First-principles data

hydroxylated α-Al2O3(0001) slab carrying 15.3 bridging OH groups per square nanometer of surface, Cl atom (in HCl, which has no bond to the surface; bonded to H; accepting an H bond from O, donating an H bond to O) of reacted PCl3 (split into Cl2P (on O) and HCl (with H from the slab, with no bond to the surface)), at a coverage of 0.73/nm²
functional: PBEsol ΔSCF on r²SCAN+rVV10 geometries
remark: not checked against measurements; other products may be lower
Cl 2p3/2 CLS vs. P-bonded Cl in gas-phase PCl3: -3.46 eV

low-cristobalite SiO2 (101) facet terminated by single silanols at 4.9/nm², Cl atom (in Cl2H2NZr; bonded to Zr; one of 2 alike) of the adsorbed product of the step O-ZrCl3* + NH3 → O-ZrCl2(NH2)* + HCl (earlier: ZrCl4 binds at O-H and loses Cl as HCl), at a coverage of 0.61/nm²
functional: HSE06 ΔSCF on r²SCAN+rVV10 geometries
remark: not checked against measurements; the product may have lower forms
Cl 2p3/2 CLS vs. Zr-bonded Cl in gas-phase ZrCl4: -1.32 eV